Calculated properties

Zr₃C₂N in P3̄m1, No. 164
functional: DFT-r2SCAN
remark: without LO-TO splitting
top zone-centre optical mode: 628 cm-1

Cd₃HgTe₄ in R3m, No. 160, under an applied pressure of 0.5 GPa
functional: HSE12
mean atomic volume: 34.7 Å³/atom

SrPd₃Au₂ in Cmmm, No. 65
functional: r2SCAN+SOC
remark: doubtful: the average over energy may be far from the value at the Fermi level itself, and can even change the other way
N(E) within ~0.4 eV of EF: 0.568 states/eV per atom

CoPdNi₂ in R3m, No. 160, ε_biax = +2.4% in the (0001) plane, all other strains zero
functional: EAM (force field)
softest optical mode frequency at q = 0 (negative if unstable): 65.44 cm-1

CsK₂Co₃Se₆ in C2/m, No. 12
functional: DFT-PBEsol
remark: doubtful
mh* (harmonic average over directions): 1.830 m_e

CsIrSe₂ in R3m, No. 160
functional: SevenNet-l3i5 (machine-learned potential)
softest optical mode frequency at q = 0 (negative if unstable): 50.71 cm-1

Hf₄FeNi in P4/mmm, No. 123
functional: DFT-PBEsol
softest optical mode frequency at q = 0 (negative if unstable): 45.94 cm-1

V₂CrMoPt₈ in Fmmm, No. 69
functional: GAM
remark: not the ground state; doubtful
mean atomic volume: 15.0 Å³/atom